First-principles data

## cubic Mo (Im-3m), substitutional Y (Mo site) at the mixed-character 1/2⟨111⟩ dislocation with 71° between line and Burgers vector, 1/2⟨111⟩(110) slip system, dislocation line along ⟨111⟩, one defect every 8.1 Å along the dislocation
PBEsol results
remark: the same calculation in r2SCAN missed its lab check in other metals; a better site may be missing
Eb to the dislocation, positive if attractive: 1.43 eV

## zinc blende GaN with Mg on 12.5% of the cation sites and W on 4.17% of the cation sites, stress-free, one quasi-random Ga40Mg6W2N48 cell
HSE06 on r2SCAN+rVV10 geometries results
remark: not checked against measurements
valence band edge relative to the wurtzite VBM, with levels aligned at the anions: 0.18 eV
ΔEc relative to wurtzite (anion-aligned): -0.18 eV

## Zn_5 cluster on Ru(0001) fully covered with H occupying the fcc hollow sites, unreacted on the surface
RPBE results
remark: the same calculation in r2SCAN+rVV10 missed its lab check; a larger cell may hold a lower, longer shape
E(heaped or upright) − E(flat-lying): -0.03 eV

## amorphous SiO₂ with 4.1 OH groups/nm², O atom (in C4H10AlO; bonded to C and Al; accepting 2 H bonds from O) of the adsorbed product of the step O-H* + AlMe2(OiPr) → O-AlMe(OiPr)* + CH4, at a coverage of 0.69/nm²
PBEsol ΔSCF on r2SCAN+rVV10 geometries results
remark: not checked against measurements; one small patch, and a learned potential made the glass; the surface is metastable, as it has a lower form; the product may have lower forms
ΔEB(O 1s) relative to gas-phase Al(CH3)2(OiPr) (O bonded to C and Al): 0.26 eV

## otherwise H-covered diamond(110), reaction BH3(g) → BH2* + H* (dissociative adsorption) at two bonded surface atoms (bare C and bare C), 1.07 nm² cell
r2SCAN+rVV10 results
Bader charge of the reacting B atom at the transition state: 1.82 e
Bader charge of the reacting H atom at the transition state: -0.51 e

## interstitial H near the interface of pseudomorphic In0.5Ga0.5As on InP(001), 3.1 Å into the In0.5Ga0.5As from interface 1, bonded to 1 As at charge +1, bonded to 1 Ga at charge -1, Fermi level at the VBM of In0.5Ga0.5As, against H2 molecules
HSE06 results
remark: one site in one model; its depth differs with its charge; not checked against measurements
formation energy of the -1 charge state: 2.18 eV

## wurtzite-type Ga₀.₆₇Sc₀.₃₃N(0001) capacitor with Ru-terminated RuAl(001) electrodes at zero bias, 8 cation planes thick, ordered alloy with zigzag chains of the rarer cation, CsCl-type RuAl strained to fit the film, single domain, planes counted from the interface that the polarization points away from
r2SCAN+rVV10 results
remark: not checked against measurements; an interface reacted
Fermi-level density of states of cation layer 1: 0.064 per eV per cation
Fermi-level density of states of cation layer 2: 0.0053 per eV per cation
Fermi-level density of states of cation layer 3: 0.00071 per eV per cation
Fermi-level density of states of cation layer 4: 0.00022 per eV per cation
Fermi-level density of states of cation layer 5: 0.00069 per eV per cation
Fermi-level density of states of cation layer 6: 0.0058 per eV per cation

## Ir(hfac)(CO)2 adsorbed on Ir(211) precovered with 4.4 Al per nm², 1.82 nm² cell, hfac: hexafluoroacetylacetonate
rev-vdW-DF2 results
remark: it may split as it lands
shortest Ir_ads–Ir_surf distance: 2.64 Å
shortest C–Ir bond length between adsorbate and surface: 1.98 Å
shortest O–Al bond length between adsorbate and surface: 1.87 Å
longest Ir-C bond length in the adsorbate: 2.14 Å
longest C-O bond length in the adsorbate: 1.44 Å
longest C-C bond length in the adsorbate: 1.55 Å

## O(ads) on Rh(211) precovered with acac (C5H7O2) at 1.7 ligands/nm², 1.78 nm² cell, acac: acetylacetonate
rev-vdW-DF2 results
shortest O–Rh bond length between adsorbate and surface: 1.88 Å

## hafnon (HfSiO₄), Ni at the Hf position, charge -2, spin 1, about C2v symmetry, nucleus: Si with 4 O at 1.61 to 1.64 Å, 3.71 Å from the atom with the most spin, mean of 2 alike
HSE06 results
site spin magnetisation (Voronoi-cell integration): 0.001 electrons
p contribution to the site's PAW-sphere spin magnetisation: 0.001 electrons

## reactant complex (RC) for the insertion reaction AlH(CH₃)₂ + SiHCl → AlH(SiHClCH₃)(CH₃) in the gas phase, calculated as a singlet
ωB97X-D3(BJ) results
Al-C bond length (bond that breaks during the reaction): 1.94 Å
Mayer bond order (MBO) of the Al–C bond cleaved during the reaction: 1.11
r(Al–Si) for the bond made in the reaction: 2.83 Å
Al-Si Mayer bond order (bond formed by the reaction): 0.24
r(Si–C) for the bond made in the reaction: 3.97 Å
Si-C Mayer bond order (bond formed by the reaction): 0.00

## a-GaZnO (Ga:Zn = 1:2), Zn atom (bonded to 4 O; to 5 O without the defect; 3.68 Å from the defect) at interstitial H (charge +1; as a hydroxyl; nearest metals Zn at 2.3 Å, Zn at 2.5 Å, Ga at 2.6 Å, Zn at 2.8 Å and Zn at 2.9 Å)
LAK on r2SCAN geometries results
remark: such values missed their lab check; a learned potential made the glass
⁶⁷Zn NMR quadrupolar coupling parameter C_Q: 15.8 MHz